Simulation summary

amorphous In-Ga oxide (In:Ga = 1:5), Ga atom (bonded to 4 O; to 5 O without the defect; 3.94 Å from the defect) at an O vacancy holding one H (charge +1; as H on metal; the missing O was bonded to 1 In and 2 Ga; nearest metals Ga at 1.7 Å, In at 2.2 Å, Ga at 2.8 Å, Ga at 3.0 Å and Ga at 3.3 Å) by HSE06 on r2SCAN geometries (remark: such values missed their lab check; a learned potential made the glass; includes a lasting rearrangement of the glass) -> ⁷¹Ga quadrupolar coupling constant C_Q 20.5 MHz
Al3Zr (space group I4/mmm), free-standing (001) nanofilm (thickness 5.38 nm), D023 structure, 37 atomic layers, both faces Al-terminated and cut 2.14 Å above the next Al/Zr layer, 300 K, current along [010] by r²SCAN (remark: not checked against measurements) -> width-normalized ballistic conductance 30.1 G₀/nm, ballistic electrical conductance divided by cross-section area 0.433 ×10¹⁵ S/m², area-normalized ballistic conductance relative to bulk 0.996, (σ/τ)/(σ/τ)_bulk at equal constant τ 0.935
hydroxylated m-HfO2(001) slab with 7.6 bridge-bonded OH per nm² of surface, surface O atom (bonded to H and 2 Hf, and to Hf of the adsorbate; 0.2 Å above the adsorbate-free surface's top heavy atom) beside the adsorbed product of the step O-Hf(NMe2)3* + H2O → O-Hf(NMe2)2(OH)* + HNMe2 (earlier: Hf(NMe2)4 binds at O-H and loses NMe2 as HNMe2), coverage 0.95 per nm² by r2SCAN+rVV10 (remark: the product may have lower forms) -> r(O-H) 0.97 Å, O-Hf bond length (min) 2.16 Å, distance from O to its farthest bonded Hf neighbor 2.52 Å, O–Hf bond length to the adsorbate 2.18 Å
adsorbed CH3 on a CoSi(100) surface terminated by cobalt and silicon and already carrying 2.6 acetylacetonate ligands per square nanometer, 1.56 nm² cell, acac: acetylacetonate by r2SCAN+rVV10//rev-vdW-DF2 (remark: the same calculation in rev-vdW-DF2 missed its lab check on clean surfaces; the slab's lower magnetic state isn't used) -> adsorption energy (negative values indicate binding) -1.45 eV
2H-WSe2, Mo–Cl complex (Mo_W–Cl_Se), 2H polytype, at the measured lattice, charge +1, Cs symmetry, local vibrational mode: the only one by r²SCAN -> isotope shift of the harmonic wavenumber for ³⁷Cl in place of ³⁵Cl at the defect's Cl -1.5 cm-1
(100) surface of HfF4, ligand transfer F* + SiHCl(CH3)2 → Cl* + SiHF(CH3)2, which hands Cl to a top Hf atom (originally bonded to 6 F), 1.52 nm² cell by rev-vdW-DF2//r2SCAN+rVV10 (remark: r2SCAN+rVV10 missed its lab check on barriers; a more strongly bound state lies off this path) -> overall activation energy with desorption included, taken as the largest climb from any state to a later one 0.80 eV
diamond (C), F interstitial, neutral, 1 unpaired electron by PBEsol (partly with r2SCAN force constants) + T-matrix (remark: not checked against measurements; leaves out scattering by the defect's spin or reorientation; from a small supercell, whose images affect the defect strongly; rough, as an atom is too loosely held to be harmonic) -> lowest-lying phonon scattering resonance frequency, phase-shift derived, sharp or broad 2.7 THz
reaction H2* → 2 H* on Ru/Si-terminated CsCl-type RuSi(110) precovered with 14.4 H per nm², 0.97 nm² cell by RPBE//rev-vdW-DF2 (remark: getting through the layer probably has a higher barrier; it binds differently on the clean surface) -> difference in gas-referenced transition-state energy between the covered and clean surfaces (covered − clean) 0.23 eV
transition structure for gas-phase O-atom transfer, PtCl2(CO)2 + N2O → PtOCl2(CO)2 + N2, triplet path by ωB97X-D3(BJ) -> r_N–O (breaking bond) 1.32 Å, order of the breaking nitrogen-oxygen bond from Mayer analysis 1.09, Pt···O separation in the nascent bond 2.09 Å, Mayer bond order of the developing platinum–oxygen bond 0.46
HF2⁻ attack on Si(SiH3)3-H (a cluster representing silicon) with Si–H cleavage in water, 1 further explicit water, etchant at 1 mol/L, associative path by ωB97M-V/C-PCM//B3LYP-D4 (remark: this method missed its lab check; no saddle was found, so a constrained structure stands in for it; with so few waters the separated reactants lie too high, so the etchant seems too reactive) -> Gibbs energy change from the separated reactants to transition state 2 (Si–H bond scission accompanied by hydrogen transfer) at 25 °C 93.8 kJ/mol
melt-quenched amorphous InGaZnO4 (quench rate 3 K/ps), metal with a share of the trapped electrons at interstitial H (charge -1; with two electrons trapped on metals) by r²SCAN (remark: such values missed their lab check, which had only other elements; a learned potential made the glass; most sites may ionize in a larger cell; some sites aren't minima in HSE06; most sites include a lasting rearrangement of the glass; most sites are probably less stable than at charge +1) -> mean absolute ¹¹⁵In NQCC (C_Q) for 33 sites occupied by In 296 MHz, ¹¹⁵In quadrupole coupling e²qQ/h (C_Q), smallest magnitude among 33 sites occupied by In 111 MHz, upper end of the range of ¹¹⁵In C_Q magnitudes at 33 indium sites 496 MHz, 1σ spread in the magnitude of C_Q(¹¹⁵In) across 33 In sites 94 MHz, mean absolute nuclear quadrupole coupling constant C_Q of indium-115 across the 8 sites with 3 bonded oxygen neighbours 302 MHz, mean absolute nuclear quadrupole coupling constant C_Q of indium-115 across the 18 sites with 4 bonded oxygen neighbours 324 MHz
gaseous SnH2(NH2), name: amidodihydridotin by G0W0@ωB97X-D3(BJ)//ωB97X-D3(BJ) (remark: not checked against measurements) -> EB of occupied level 7 (numbered from the HOMO, degenerate levels grouped) 12.7 eV, EB of occupied level 8 (numbered from the HOMO, degenerate levels grouped) 16.2 eV, EB of occupied level 9 (numbered from the HOMO, degenerate levels grouped) 16.3 eV, EB of occupied level 10 (numbered from the HOMO, degenerate levels grouped) 16.7 eV, EB of occupied level 11 (numbered from the HOMO, degenerate levels grouped) 26.1 eV
wurtzite Ga0.67Sc0.33N(0001) film sandwiched between two W(110) electrodes under short-circuit boundary conditions, 8 cation planes thick, ordered alloy with zigzag chains of the rarer cation, bcc W strained to fit the film, single domain, planes counted from the interface that the polarization points away from by r2SCAN+rVV10 (remark: not checked against measurements; an interface reacted) -> g(EF) for cation layer 7 0.014 per eV per cation, g(EF) for cation layer 8 0.069 per eV per cation
zirconium–oxygen bond rupture by H2O2 in water, with the oxygen–oxygen bond preserved, for the Zr(OH)3–OSi(OH)3 cluster representing zirconium silicate, 3 further explicit waters, etchant at 1 mol/L, a path on which the metal first binds the new group by LC-ωPBE-D3(BJ)/SMD//B3LYP-D4 (remark: this method missed its lab check; includes the metal's uptake of water; the metal may hold too few waters; forms with a further bridge, which can be much lower, were left out) -> free energy of the pre-reaction complex with respect to the isolated reactants at 25 °C -29.5 kJ/mol, G(TS3, 2 H transfers) − ΣG(isolated reactants) at 25 °C -22.7 kJ/mol
Rh(C2H4)2(acac) adsorbed on Rh(111) precovered with 15.9 Zn per nm², 1.57 nm² cell, acac: acetylacetonate by optB88-vdW//rev-vdW-DF2 (remark: the same calculation in rev-vdW-DF2 missed its lab check on clean surfaces) -> adsorption energy (negative values indicate binding) -1.03 eV
1T-HfSe2 monolayer, free-standing, with adjacent upper-face and lower-face Se vacancies at minimum separation and one Hf atom by rev-vdW-DF2 on r2SCAN+rVV10 geometries (remark: not checked against measurements; the empty opening is metastable) -> ΔE‡ for passage through the sheet, relative to the landing site 1.16 eV
reaction AlCpI2* → AlCpI* + I* on Al/Rh-terminated RhAl(110) by r2SCAN+rVV10//rev-vdW-DF2 (remark: the same calculation in rev-vdW-DF2 missed its lab check; an adsorbate's ring lies on the surface, and has nearly left its metal) -> Ea from the adsorbed reactant 0.22 eV
gaseous TiCp(NH2), name: amido(cyclopentadienyl)titanium by binary-encounter-Bethe (BEB) theory on G0W0 levels//ωB97X-D3(BJ) (remark: not checked against measurements) -> maximum total ionisation cross section by electron impact 19.8 Å², peak position of the electron-impact ionization cross section 72 eV
amorphous In-Ga-Zn oxide (In:Ga:Zn = 5:1:3), In atom (neighbours O at 2.14, 2.21, 2.21, 2.22, 2.22 and 2.46 Å; nearest metal Zn at 3.05 Å), defect-free, quenched sample 5 by r2SCAN ΔSCF (remark: not checked against measurements; a learned potential made the glass) -> core-electron binding energy shift ΔCEBE of In 3d from the In mean in the defect-free film 0.13 eV
the reaction CH2C* → CH2* + C* on Al-terminated Ni2Al3(10-11) by harmonic transition-state theory on RPBE//rev-vdW-DF2 -> log10 k_fwd (s⁻¹) at 200 °C -4.9, log10 k_fwd (s⁻¹) at 300 °C -1.7, log10 k_fwd (s⁻¹) at 400 °C 0.6, common logarithm of the rate constant of the back reaction in s⁻¹ per site, at 300 °C and unit coverages -5.4
TaB2 (space group P6/mmm), Au replacing Ta by r²SCAN -> Bader charge on Au -0.17 e, magnetic moment on the Au atom 0 Bohr magnetons, defect relaxation volume 6.0 Å³, shortest gold-boron distance 2.23 Å, shortest gold-tantalum distance 2.67 Å
CH2OH adsorbed on Ir(111) precovered with hexafluoroacetylacetonate at 1.9 per nm², 1.61 nm² cell, hfac: hexafluoroacetylacetonate by optB88-vdW//rev-vdW-DF2 (remark: the same calculation in rev-vdW-DF2 missed its lab check on clean surfaces; the clean surface's cell may differ in width) -> E_ads − E_ads(clean surface), positive if weaker -0.01 eV
HfZrO4 (space group Pc), Ta–Al complex (Ta_Hf–Al_Hf), an ordered alloy, in its lowest form at each charge by DD-r2SCAN (remark: not checked against measurements) -> lowest principal elastic dipole moment at charge 0 (positive sign: defect expands the lattice) -14.4 eV, intermediate eigenvalue of the elastic dipole tensor in charge state 0 (positive for lattice expansion) -11.8 eV, largest eigenvalue of the defect force-dipole tensor at charge 0 (positive when the defect expands the lattice) -1.5 eV
MoSi2 (space group I4/mmm), H trapped at a vacancy of Si, H next to 1 Mo and 4 Si, including the vacancy's formation, H taken from H2 gas, removed Si referred to the pure element by r²SCAN (remark: not checked against measurements; vacancy energies converge slowly with the cell's size in this crystal) -> E_sol (no ZPE) 1.97 eV, dissolution energy including zero-point vibrational energy 1.98 eV